{"formula": "a-InGaZnO4 cooled at a rate of 3 × 10¹² K/s", "case": "Zn atom (neighbours O at 1.87, 1.89, 2.13 and 2.18 Å; nearest metal Zn at 2.85 Å; 2.38 Å from the defect) at an O vacancy (charge +2; the missing O was bonded to 1 In, 2 Ga and 1 Zn; nearest metals In at 2.2 Å, Zn at 2.4 Å, Ga at 2.5 Å, Ga at 2.8 Å and In at 3.1 Å)", "xc": "HSE06 on r2SCAN geometries", "remark": "such values missed their lab check; a learned potential made the glass; the sign means little, as η is near 1", "quadrupole coupling C_Q of ⁶⁷Zn [MHz]": -41.8, "field-gradient asymmetry η": 0.84}